Simulation summary

cubic TaTlSr<sub>2</sub>O<sub>6</sub> [Fm-3m]
functional: LAK
formation enthalpy: -2.65 eV atom⁻¹

NiPt3Au4 [R-3m]
functional: DFT-r2SCAN
formation enthalpy: 0.05 eV atom⁻¹

tetragonal PdNiCaSi<sub>2</sub> [I-4m2]
functional: DFT-HSE06
formation enthalpy: -0.70 eV atom⁻¹

Cu2InAlSeS3 [P1]
functional: DFT (LDA)
remark: doubtful: it includes the strain energy of another functional's geometry
formation enthalpy: -0.67 eV atom⁻¹